Simulation summary

We ran r2SCAN+U on Na5Cr(PO4)2F2 (P-3) and found that its principal EFG component Vzz at the F site is 7.51 ×10²¹ V/m² and its asymmetry parameter η of the F EFG tensor is 0.18.
When AlIrY2 (P2_1/m) is calculated with DFT-r2SCAN, the maximum ρλ over the transport axes is 28.8 ×10⁻¹⁶ Ω m².
When GaCaSi (P-6m2) is calculated with DFT-r2SCAN, the DOS at EF is 0.29 per eV per atom.
We ran DFT-r2SCAN on PtCa2Si3 (P6/mmm) and found that its avg. Bader vol. (Ca) is 13.6 Å3, its avg. Bader vol. (Pt) is 30.1 Å3 and its avg. Bader vol. (Si) is 22.1 Å3.
We ran DFT-r2SCAN on LaNiB4 (I4/mmm) and found that its small-sphere absorption in water over the 400–700 nm range is 17 μm²/μm³ and its small-sphere absorption in water over the 700–1350 nm range is 6.1 μm²/μm³.
We ran DFT-r2SCAN on BaAg3Al5 (Cmcm) and found that its DOS at EF is 0.32 per eV per atom.
We ran DFT-r2SCAN on ZnPd6As2 (C2/m) and found that its ħω_p (intraband, unscreened) is 4.68 eV, its minimum unscreened plasma energy over polarizations is 4.09 eV, its energy of the lowest plasmon mode is 16.69 eV, its localised surface plasmon Q factor (−ε1/ε2) for 633 nm light is 0.50, its solar absorptance of an opaque sample is 35 % and its visible transmittance T_vis at a film thickness of 10 nm is 30 %.
When TcTeS (F-43m) is calculated with DFT-r2SCAN, the ⟨q_Bader⟩(Tc) is 0.70 e, the ⟨q_Bader⟩(Te) is -0.15 e and the ⟨q_Bader⟩(S) is -0.55 e.
We ran DFT-HSE06 on YbLiFr2Cl6 (Fm-3m) and found that its computed direct band gap is 3.50 eV.
When C14H26MgO20S2 (P-1) is calculated with r2SCAN+rVV10, the number of electrons in occupied 3p states per S atom is 1.5 and the occupied S 3p band center relative to the valence band maximum is -7.22 eV.
We ran DFT-r2SCAN on Sn2RuY2 (Ibam) and found that its principal EFG component Vzz at the Sn site is -15.4 ×10²¹ V/m² and its asymmetry parameter η of the Sn EFG tensor is 0.36.
We ran DFT-r2SCAN on Zr3CP (Cmcm) and found that its 11 component of the elastic stiffness tensor in Voigt notation is 326 GPa, its 12 component of the elastic stiffness tensor in Voigt notation is 102 GPa, its 13 component of the elastic stiffness tensor in Voigt notation is 93.6 GPa, its 22 component of the elastic stiffness tensor in Voigt notation is 236 GPa, its 23 component of the elastic stiffness tensor in Voigt notation is 115 GPa and its 33 component of the elastic stiffness tensor in Voigt notation is 317 GPa.